First-principles data

## GeSi₂N₄ [No. 74], +3.38% shear strain between [010] and [001]
MACE-MPA-0 (machine-learned potential) results
strain energy: 10.12 meV/atom
shearing stress (τ): 10.60 GPa

## Sc₃In₂N₅ [No. 139], +3% biaxial strain in the (001) plane, other dimensions held
MACE-MPA-0+D3(BJ) (machine-learned potential) results
strain energy: 27.67 meV/atom
mean in-plane stress (negative in compression): 11.58 GPa

## TaNbC [No. 10], +1% biaxial strain in the (001) plane
PET-OMat-S (machine-learned potential) results
strain energy: 3.545 meV/atom
mean in-plane stress (negative in compression): 3.996 GPa

## MgZnSi2N4 [P21], -4.5% uniaxial strain along [001]
MACE-MPA-0 (machine-learned potential) results
strain energy: 18.00 meV/atom
uniaxial normal stress (compression negative): -12.09 GPa

## La3ScO6 [R-3], -1% biaxial strain in the (11-20) plane
PBE results
strain energy: 2.065 meV/atom
mean in-plane stress (negative in compression): -1.901 GPa

## Ga₃AlP₄ [No. 156], +1% uniaxial strain along [0001]
GFN1-xTB (tight binding) results
strain energy: 0.911 meV/atom
uniaxial normal stress (compression negative): 1.305 GPa

## CSi₃ [No. 156], +1.2% biaxial strain in the (0001) plane
Tersoff (force field) results
strain energy: 3.430 meV/atom
mean in-plane stress (negative in compression): 3.089 GPa

## BiSbSeTe2 [R3m], -1.2% uniaxial strain along [0001]
PET-MAD-S 1.6+D3(BJ) (machine-learned potential) results
strain energy: 0.571 meV/atom
uniaxial normal stress (compression negative): -0.466 GPa

## LiCuTi₄S₈ [No. 216], +2% uniaxial strain along [111]
r²SCAN results
strain energy: 2.289 meV/atom
uniaxial normal stress (compression negative): 2.051 GPa

## δ3-molybdenum mononitride, +1.5% biaxial strain in the (0001) plane
SevenNet-l3i5 (machine-learned potential) results
strain energy: 5.764 meV/atom
mean in-plane stress (negative in compression): 5.827 GPa

## Ga2AsBi [P3m1], +1% uniaxial strain along [1-100]
SevenNet-0 (machine-learned potential) results
strain energy: 0.313 meV/atom
uniaxial normal stress (compression negative): 0.367 GPa

## MnFePtNi [No. 25], -0.5% biaxial strain in the (001) plane
MACE-MPA-0 (machine-learned potential) results
strain energy: 0.738 meV/atom
mean in-plane stress (negative in compression): -1.797 GPa

## Ga₃As₂Sb [No. 156], +6.75% shear strain between [11-20] and [1-100]
PBE results
strain energy: 12.80 meV/atom
shearing stress (τ): 2.319 GPa

## lithium niobate-type zinc metagermanate, +2% biaxial strain in the (0001) plane
PET-MAD-S 1.6 (machine-learned potential) results
strain energy: 11.55 meV/atom
mean in-plane stress (negative in compression): 9.483 GPa

## ZrTi₃O₈ [No. 21], +3.6% shear strain between [100] and [010]
rigid-ion Morse (force field) results
strain energy: 2.957 meV/atom
shearing stress (τ): 2.168 GPa

## Ga₃AlO₆ [No. 146], -0.75% uniaxial strain along [0001]
PBEsol results
strain energy: 0.575 meV/atom
uniaxial normal stress (compression negative): -2.321 GPa

## Mg₂Ni₃P [No. 166], +0.5% uniaxial strain along [0001]
MACE-MPA-0 (machine-learned potential) results
strain energy: 0.226 meV/atom
uniaxial normal stress (compression negative): 1.110 GPa

## rutile SnO2 [P42/mnm], +2.4% biaxial strain in the (110) plane
PET-MAD-S 1.6 (machine-learned potential) results
strain energy: 21.21 meV/atom
mean in-plane stress (negative in compression): 11.23 GPa

## GeSi₂O₆ [No. 5], -1.6% uniaxial strain along [001]
PBEsol results
strain energy: 1.068 meV/atom
uniaxial normal stress (compression negative): -1.509 GPa

## Sn₃Si₂ [No. 8], -1% biaxial strain in the (001) plane
PBEsol results
strain energy: 2.022 meV/atom
mean in-plane stress (negative in compression): -1.122 GPa

## ScAuSi [No. 187], -1.5% biaxial strain in the (0001) plane
PET-MAD-S 1.6 (machine-learned potential) results
strain energy: 6.427 meV/atom
mean in-plane stress (negative in compression): -4.043 GPa

## copper zinc tin sulfide [No. 82], -1% uniaxial strain along [001]
PBEsol results
strain energy: 0.332 meV/atom
uniaxial normal stress (compression negative): -0.514 GPa

## Ge₅Si₇ [No. 156], +1% uniaxial strain along [1-100]
PBEsol results
strain energy: 1.000 meV/atom
uniaxial normal stress (compression negative): 1.490 GPa

## 2H-silicon carbide [No. 186], +0.8% biaxial strain in the (10-10) plane
PET-OMAD-S (machine-learned potential) results
strain energy: 2.141 meV/atom
mean in-plane stress (negative in compression): 4.117 GPa